Formula, Space group, Method, Result
Ba3(BO3)P, P63/mmc, r2SCAN, hole mass (in the ab plane) 4.7 m_e; hole mass (along c) 0.30 m_e
Rb2LiLa(BO3)2, P21/c, r2SCAN, hole mass (along a) 2.1 m_e; hole mass (along b) 6.0 m_e; hole mass (normal to the ab plane) 7.2 m_e
CuPO3, Pbcm, r2SCAN+rVV10, hole mass (along c) 2.2 m_e; hole mass (along b) 3.3 m_e; hole mass (along a) 14 m_e
rubidium osmium chloride RbOsCl6, R-3m, r2SCAN+rVV10, hole mass (in the ab plane) 6.3 m_e; hole mass (along c) 21 m_e